[RPBE on rescaled PBEsol geometries] cubic RuAl (Pm-3m), [011]-oriented step edge on the aluminum-terminated (100) face, one-layer steps separated by 6.3 Å terraces on vicinal (3 -1 1), unreconstructed and stoichiometric, minimum-energy edge termination in PBEsol with chemical potentials halfway between their limits, edge atom with fewest neighbors is Al with 6 (remark: such dipoles came out smaller than the few measured ones): step dipole moment per period (positive if it lowers the work function) = -0.697 D
[LDA on rescaled PBEsol geometries] MoSi₂, [3-31]-oriented step edge on the (110) face, C11b structure, unreconstructed, one layer high, from the vicinal (3 2 -3) surface with terraces 5.6 Å wide (remark: such dipoles came out smaller than the few measured ones): step dipole moment per period (positive if it lowers the work function) = -0.048 D
[RPBE on rescaled PBEsol geometries] cubic TiN (Fm-3m), step B, running along a close-packed row and exposing a triangular microfacet, on the nitrogen-terminated (111) surface, 1 ML step without reconstruction, from vicinal (331) (w_terrace = 6.0 Å), 2nd most stable step-edge termination at mid-range μ in PBEsol, CN_min = 2 (N), ΔN_N = +0.33 per period referenced to bulk and terraces (remark: such dipoles came out smaller than the few measured ones): step dipole moment per period (positive if it lowers the work function) = -0.236 D
[GGA-PBEsol] Mo (Im-3m), step along [1-11] on the (110) surface, unreconstructed, one layer high, from the vicinal (6 5 -1) surface with terraces 14.1 Å wide (remark: such dipoles came out smaller than the few measured ones): step dipole moment per period (positive if it lowers the work function) = 0.159 D
[LDA on rescaled PBEsol geometries] CoSi₂, loosely packed step along the [11-2] direction on the (111) facet, fluorite structure, unreconstructed, full Si-Co-Si trilayer termination, stoichiometric single-layer step on vicinal (153), terrace width 5.6 Å, second most stable edge in PBEsol at midpoint chemical potentials, lowest-coordinated edge atom 5-fold Si (remark: such dipoles came out smaller than the few measured ones): step dipole moment per period (positive if it lowers the work function) = 0.120 D
[LDA on rescaled PBEsol geometries] Ir (Fm-3m), open step along [11-2] on the (111) surface, unreconstructed, one layer high, from the vicinal (354) surface with terraces 10.8 Å wide (remark: such dipoles came out smaller than the few measured ones): step dipole moment per period (positive if it lowers the work function) = 0.353 D
[r2SCAN+rVV10 on rescaled PBEsol geometries] hexagonal Ru (P6₃/mmc), [1-210] step (for a miscut toward (10-10)) on the (10-11) surface, one-layer step derived from non-reconstructed vicinal (20-21), 8.5 Å terraces capped by a narrowly spaced plane pair, second most energetically favorable edge termination at the PBEsol level, its lowest-coordination site being Ru with 6 nearest neighbors (remark: run without spin, though a magnetic state lies lower; such dipoles came out smaller than the few measured ones): step dipole moment per period (positive if it lowers the work function) = 0.304 D
[r2SCAN+rVV10 on rescaled PBEsol geometries] cubic Ag (Fm-3m), close-packed B-type step (triangular microfacet) on the (111) surface, non-reconstructed (775) vicinal slab, 1 ML step height, 15.7 Å terrace width (remark: such dipoles came out smaller than the few measured ones): step dipole moment per period (positive if it lowers the work function) = 0.119 D
[GGA-PBEsol] WSi₂, [1-10]-oriented step edge on the (110) face, C11b structure, unreconstructed, one layer high, from the vicinal (3 3 -2) surface with terraces 11.7 Å wide, third lowest-energy edge termination in PBEsol at midway chemical potentials, whose least coordinated atom is W with 5 neighbours, with 1 fewer Si atom per period than the crystal and its terraces would have (remark: such dipoles came out smaller than the few measured ones): step dipole moment per period (positive if it lowers the work function) = 0.382 D
[r2SCAN+rVV10 on rescaled PBEsol geometries] hexagonal Co (P6₃/mmc), loosely packed step along the [1-100] direction on the (0001) facet, vicinal (11-28), 4.9 Å terraces, step height 1 ML, no reconstruction, avg. of 2 alternating steps (remark: such dipoles came out smaller than the few measured ones): step dipole moment per period (positive if it lowers the work function) = 0.368 D
[r2SCAN+rVV10 on rescaled PBEsol geometries] cubic Rh (Fm-3m), close-packed A-step edge (square microfacet) on the (111) face, non-reconstructed (557) vicinal slab, 1 ML step height, 13.1 Å terrace width (remark: run without spin, though a magnetic state lies lower; such dipoles came out smaller than the few measured ones): step dipole moment per period (positive if it lowers the work function) = 0.157 D
[r2SCAN+rVV10 on rescaled PBEsol geometries] Cu (Fm-3m), A step (close-packed, with a square microfacet) on the (111) surface, unreconstructed, one layer high, from the vicinal (223) surface with terraces 10.2 Å wide (remark: such dipoles came out smaller than the few measured ones): step dipole moment per period (positive if it lowers the work function) = 0.135 D
[RPBE on rescaled PBEsol geometries] NiSi₂, close-packed A-step edge (square microfacet) on the (111) face, CaF2-type, no reconstruction, vicinal (113) with 5.5 Å wide terraces ending in a complete Si-Ni-Si trilayer, step one trilayer high, 2nd-lowest-energy edge (PBEsol, mid-range μ), minimum edge CN = 5 on Si, +1 Si per period vs. bulk plus terraces (remark: such dipoles came out smaller than the few measured ones): step dipole moment per period (positive if it lowers the work function) = -0.108 D
[r2SCAN+rVV10 on rescaled PBEsol geometries] Al₃Sc, close-packed B-type step (triangular microfacet) on the (111) surface, L12 structure, unreconstructed, one layer high, from the vicinal (221) surface with terraces 8.3 Å wide, second lowest-energy edge termination in PBEsol at midway chemical potentials, whose least coordinated atom is Al with 7 neighbours, with 0.33 fewer Sc atoms per period than the crystal and its terraces would have (remark: such dipoles came out smaller than the few measured ones): step dipole moment per period (positive if it lowers the work function) = 0.297 D
[r2SCAN+rVV10 on rescaled PBEsol geometries] cubic NiAl (Pm-3m), [1-10]-oriented step edge on the (110) face, (5 5 -1) vicinal, 14.3 Å terraces, step height 1 layer, no reconstruction, 2nd-lowest-energy edge termination (PBEsol, midpoint μ), min. CN = 7 at Ni, Al deficit 0.5 atoms/period vs bulk + terraces (remark: such dipoles came out smaller than the few measured ones): step dipole moment per period (positive if it lowers the work function) = 0.149 D
[RPBE on rescaled PBEsol geometries] cubic Pt (Fm-3m), close-packed A-step edge (square microfacet) on the (111) face, non-reconstructed (557) vicinal slab, 1 ML step height, 13.6 Å terrace width (remark: rough, as it depends on the slab's thickness; such dipoles came out smaller than the few measured ones): step dipole moment per period (positive if it lowers the work function) = 0.083 D
[GGA-PBEsol] hexagonal Ti (P6₃/mmc), loosely packed step along the [1-100] direction on the (0001) facet, vicinal (11-24), 2.9 Å terraces, step height 1 ML, no reconstruction, avg. of 2 alternating steps (remark: such dipoles came out smaller than the few measured ones): step dipole moment per period (positive if it lowers the work function) = 0.587 D